Task: estimate the PET-MAD-S 1.6 (machine-learned potential) result for cubic Cs2GeF6 (Fm-3m, no. 225).
Answer: bulk modulus 19 GPa

Q: What does PET-OMAD-S (machine-learned potential) give for rhombohedral CdPbTe2 (R-3m, no. 166)?
A: The bulk modulus is 45 GPa.